Simulation summary

Task: estimate the optPBE-vdW result for ordered Mg0.25Cd0.75S (P2_1/m, monoclinic).
Answer: volume 20.3 Å³ per atom

Q: What does r2SCAN give for SnCd2STe2 (P-3m1, trigonal)?
A: The volume is 26.7 Å³ per atom.

Task: estimate the PBEsol result for Sc3Ga2Al2N7 (R3m, rhombohedral) (+1.2% [11-20] uniaxial strain).
Answer: volume 9.9 Å³ per atom

Task: estimate the optB86b-vdW result for MoZn4Cd2 (I4/mmm, tetragonal).
Answer: volume 17.9 Å³ per atom

Q: What does PBEsol give for Zr3Fe8Zn (R3m, rhombohedral) (spin polarisation off)?
A: The volume is 12.8 Å³ per atom.

Task: estimate the r2SCAN result for InGaNSb (P3m1, trigonal) (pressurized to 3 GPa).
Answer: volume 19.7 Å³ per atom

Q: What does r2SCAN+rVV10 give for HfTe2 (P6_3mc, hexagonal)?
A: The volume is 31.4 Å³ per atom.

Task: estimate the PBEsol result for Mo2IrCu2Pt3 (Pmm2, orthorhombic).
Answer: volume 14.1 Å³ per atom